Compound, Symmetry, System, Functional, Remark, "Change in the fault energy per 1% of sites (of the Al sites, estimated for a dilute random solution) [mJ/m²]"
Al3Sc (scandium trialuminide), "Pm-3m, cubic", "Ga substituting for Al at the (111) antiphase boundary, R = 1/2[1-10]", r2SCAN (VASP), not checked against measurements; no larger than its uncertainty, 0.3